Calculated properties

RPBE at r2SCAN's lattice gives the H–F complex (H_i–F_O) in cubic yttrium sesquioxide (Ia-3) (charge state 0, C1 symmetry) a shortest H–Y bond length at the defect (80-site supercell, single k-point) of 2.178 angstrom and a ⟨d(F–Y)⟩ (defect F, 2 neighbors, 80-site cell, 1 k-point) of 2.374 angstrom.